Simulation summary

Task: estimate the r2SCAN result for Y₈P₃NTe₄ (R3̄m).
Answer: nearest neighbours (Y–N) 2.60 Å, nearest neighbours (Y–P) 2.76 Å and nearest neighbours (Y–Te) 3.09 Å

Q: What does r2SCAN give for Cu₂Y₅ (C2/c)?
A: The nearest neighbours (Y–Cu) is 2.79 Å.

Q: What does r2SCAN give for SrYBS4 (P21/m)?
A: The nearest neighbours (B–S) is 1.92 Å, the nearest neighbours (Y–S) is 2.72 Å and the nearest neighbours (Sr–S) is 2.99 Å.

Task: estimate the r2SCAN result for YNiPd2Ga4 (R-3m).
Answer: nearest neighbours (Pd–Ga) 2.51 Å, nearest neighbours (Ni–Ga) 2.52 Å and nearest neighbours (Y–Ga) 3.00 Å

Q: What does r2SCAN give for AgCu₃ (C2/m)?
A: The nearest neighbours (Cu–Cu) is 2.48 Å and the nearest neighbours (Cu–Ag) is 2.61 Å.

Task: estimate the r2SCAN result for Zn₃Mg₂Ba₂ (C2/m).
Answer: nearest neighbours (Zn–Zn) 2.56 Å, nearest neighbours (Mg–Zn) 2.92 Å and nearest neighbours (Ba–Zn) 3.40 Å

Task: estimate the r2SCAN+rVV10 result for Ce4PSe3 (Cmmm).
Answer: nearest neighbours (Ce–P) 2.91 Å and nearest neighbours (Ce–Se) 3.00 Å

Q: What does r2SCAN give for RuFe₂Cr (P4/mmm)?
A: The nearest neighbours (Cr–Fe) is 2.62 Å and the nearest neighbours (Fe–Ru) is 2.62 Å.

Task: estimate the r2SCAN+rVV10 result for Bi₃SnY₈Te₄ (R3̄m).
Answer: nearest neighbours (Y–Sn) 3.03 Å, nearest neighbours (Y–Bi) 3.09 Å and nearest neighbours (Y–Te) 3.12 Å

Task: estimate the r2SCAN result for Ni₄Mg₃P₄ (Immm).
Answer: nearest neighbours (Ni–P) 2.25 Å and nearest neighbours (Mg–P) 2.65 Å

Task: estimate the r2SCAN result for V₂MnNa₂S₆ (C2/m).
Answer: nearest neighbours (V–S) 2.36 Å, nearest neighbours (Mn–S) 2.37 Å and nearest neighbours (Na–S) 2.81 Å

Task: estimate the r2SCAN result for WSc₆Sb₂ (P6̄2m).
Answer: nearest neighbours (Sc–W) 2.74 Å and nearest neighbours (Sc–Sb) 2.97 Å

Q: What does r2SCAN+rVV10 give for C11H6ClN4O3Re (P-1)?
A: The nearest neighbours (C–H) is 1.08 Å, the nearest neighbours (C–O) is 1.15 Å, the nearest neighbours (C–N) is 1.33 Å, the nearest neighbours (Re–C) is 1.90 Å and the nearest neighbours (Re–Cl) is 2.50 Å.

Task: estimate the r2SCAN+rVV10 result for HfPo₂ (P3̄m1).
Answer: nearest neighbours (Hf–Po) 2.97 Å

Task: estimate the r2SCAN result for Hf3Zr9O4 (R32).
Answer: nearest neighbours (Hf–O) 2.24 Å and nearest neighbours (Zr–O) 2.26 Å

Q: What does r2SCAN give for TiSrSi₃O₉ (P6̄c2)?
A: The nearest neighbours (Si–O) is 1.61 Å, the nearest neighbours (Ti–O) is 1.95 Å and the nearest neighbours (Sr–O) is 2.65 Å.

Q: What does r2SCAN+rVV10 give for SnH₂F₂ (P2₁)?
A: The nearest neighbours (H–H) is 0.75 Å and the nearest neighbours (Sn–F) is 2.06 Å.

Task: estimate the r2SCAN+rVV10 result for Ba2SrGeO (P4/mmm).
Answer: nearest neighbours (Sr–O) 2.55 Å, nearest neighbours (Ba–O) 2.66 Å and nearest neighbours (Ba–Ge) 3.69 Å

Task: estimate the r2SCAN result for Ba2CdTeO6 (R-3).
Answer: nearest neighbours (Te–O) 1.93 Å, nearest neighbours (Cd–O) 2.26 Å and nearest neighbours (Ba–O) 2.85 Å

Task: estimate the r2SCAN result for PuGaPbO₅ (C2/c).
Answer: nearest neighbours (Ga–O) 1.85 Å, nearest neighbours (Pu–O) 2.10 Å and nearest neighbours (Pb–O) 2.43 Å

Q: What does r2SCAN give for TiNb3Ga2C2 (P3m1)?
A: The nearest neighbours (Ti–C) is 2.11 Å, the nearest neighbours (Nb–C) is 2.18 Å, the nearest neighbours (Ti–Ga) is 2.80 Å and the nearest neighbours (Nb–Ga) is 2.83 Å.

Task: estimate the r2SCAN+rVV10 result for Bi₅SnCa₂ (Cmmm).
Answer: nearest neighbours (Sn–Bi) 3.40 Å, nearest neighbours (Ca–Bi) 3.44 Å and nearest neighbours (Bi–Bi) 3.46 Å

Q: What does r2SCAN give for Ag₇SrF₁₂ (Cm)?
A: The nearest neighbours (Ag–F) is 2.10 Å and the nearest neighbours (Sr–F) is 2.50 Å.

Q: What does r2SCAN give for NbTa₃Ge₂C₂ (P3m1)?
A: The nearest neighbours (Ta–C) is 2.20 Å, the nearest neighbours (Nb–C) is 2.22 Å and the nearest neighbours (Ta–Ge) is 2.69 Å.

Task: estimate the r2SCAN result for SnIn₂Ba₅ (I4/mcm).
Answer: nearest neighbours (In–In) 2.82 Å, nearest neighbours (Ba–In) 3.68 Å and nearest neighbours (Ba–Sn) 3.79 Å

Q: What does r2SCAN give for InIrLa₃ (P2₁/m)?
A: The nearest neighbours (La–Ir) is 2.79 Å and the nearest neighbours (Ir–In) is 2.92 Å.

Task: estimate the r2SCAN result for Pt₂Pd₄B (Fddd).
Answer: nearest neighbours (Pt–B) 2.04 Å and nearest neighbours (Pd–B) 2.08 Å

Q: What does r2SCAN+rVV10 give for C₁₄H₁₀O₅ (P1̄)?
A: The nearest neighbours (H–O) is 1.01 Å, the nearest neighbours (C–H) is 1.08 Å, the nearest neighbours (C–O) is 1.24 Å and the nearest neighbours (C–C) is 1.38 Å.

Q: What does r2SCAN+rVV10 give for Sn₃Y₈Te₄Se (R3̄m)?
A: The nearest neighbours (Y–Se) is 3.00 Å, the nearest neighbours (Y–Sn) is 3.00 Å and the nearest neighbours (Y–Te) is 3.13 Å.

Q: What does r2SCAN give for CuAg5Ga4 (C2/m)?
A: The nearest neighbours (Cu–Ga) is 2.48 Å, the nearest neighbours (Ag–Ga) is 2.63 Å and the nearest neighbours (Ga–Ga) is 2.65 Å.

Q: What does r2SCAN+rVV10 give for CeKGeS₄ (P2₁)?
A: The nearest neighbours (Ge–S) is 2.18 Å, the nearest neighbours (Ce–S) is 2.87 Å and the nearest neighbours (K–S) is 3.21 Å.

Q: What does r2SCAN give for BaPdGe2 (Pmmn)?
A: The nearest neighbours (Pd–Ge) is 2.58 Å and the nearest neighbours (Ba–Ge) is 3.34 Å.